Calculated properties

PET-OMat-S (machine-learned potential) run on KV2S2O (P4/mmm), +1.6% biaxial strain in the (001) plane finished: E_strain = 6.509 meV atom⁻¹, half-trace of the in-plane stress tensor (compression negative) = 3.325 GPa
DFT-r2SCAN run on Mg2SnHg2S5 (R3m) finished: formation energy from the elements = -0.74 eV/atom
DFT-PBEsol run on Pb2Cd2SSe3 (Cm), at 1.5 GPa finished: computed lowest direct bandgap = 0.697 eV
vdW-DF-cx run on VPtS2Te2 (P2/m), on the lattice of NbPtS2Te2 finished: net magnetic moment μ = 0.21 μ_B/atom
DFT-PBEsol run on Rb2CaSn2Se4 (C2/m) finished: effective mass of electrons = 0.29 mₑ
DFT-PBEsol run on La4Au3Pb (Pmm2), on the lattice of La4Au3Ge finished: computed band gap Eg = 0.00 eV
DFT-r2SCAN run on CsAlTe2 (Immm) finished: computed band gap Eg = 1.96 eV
MACE-MPA-0 (machine-learned potential) run on Ba2ZnMoO6 (Fm-3m) finished: bulk modulus K = 111 GPa
DFT-PBEsol run on BaCuGa2 (Cmcm) finished: bulk modulus K = 53 GPa
DFT-r2SCAN run on La4Y2Ge3Se3 (C2/m) finished: atomic volume = 28.5 Å^3/atom
DFT-HSE06 run on Mg5BeNiSe8 (Immm) finished: atomic volume = 20.3 Å^3/atom
DFT-r2SCAN run on GdNiIn4Ge2 (R-3m) finished: N(E) within ~0.2 eV of EF = 0.188 states/eV per atom, spin polarization near EF = 6.16 %, maximum local spin moment = 6.793 μB
MACE-MPA-0 (machine-learned potential) run on Nb5Ir4Pd (P4/mmm), -2% uniaxial strain along [001] finished: atomic volume = 16.1 Å^3/atom
DFT-r2SCAN run on PrSeCl (P4/nmm) finished: net magnetic moment μ = 0.67 μ_B/atom
DFT-PBEsol run on BaZrSn2O7 (C2) finished: formation energy from the elements = -2.33 eV/atom
DFT-PBEsol run on MnFe2PtCo2 (P4mm) (remark: doubtful) finished: crystallographic density Dx = 11.10 g/cm³, ⟨dNN⟩ = 2.463 angstrom, cell parameter a = 2.752 angstrom, lattice parameter c = 9.473 angstrom, ⟨dNN⟩ (Co site, 12-fold coordination) = 2.538 angstrom
DFT-r2SCAN run on Ti2Pt2S6TeSe (P1) finished: computed lowest direct bandgap = 0.715 eV
rVV10 run on C10H12N2S4 (P-1) finished: effective mass of electrons = 1.98 mₑ
DFT-r2SCAN run on MnWB (P4/mbm), on the lattice of MoWB (remark: doubtful) finished: Voigt–Reuss–Hill shear modulus = 128.1 GPa, polycrystalline Young's modulus (Hill) = 257.1 GPa, elastic modulus C11 = 298.2 GPa, elastic modulus C12 = -43.56 GPa, elastic modulus C13 = 7.30 GPa, elastic modulus C33 = 238.7 GPa
DFT (LDA) run on half-Heusler LiInSn (F-43m) finished: N(E) within ~0.2 eV of EF = 0.067 states/eV per atom
WC run on VC (P-6m2) finished: net magnetic moment μ = 0.29 μ_B/atom
r2SCAN-L run on BaV5O8 (P4/m) finished: atomic volume = 10.8 Å^3/atom
DFT-PBEsol run on CsCl-type USb finished: crystallographic density Dx = 12.13 g/cm³, ⟨dNN⟩ = 3.174 angstrom, cell parameter a = 3.665 angstrom, shortest interatomic distance involving U = 3.174 angstrom; vs measured: USb (NaCl type, Fm-3m): density 9.98 g/cm³
DFT-HSE06 run on SnGe5Se12 (C2), -1% uniaxial strain along [100] finished: computed band gap Eg = 2.55 eV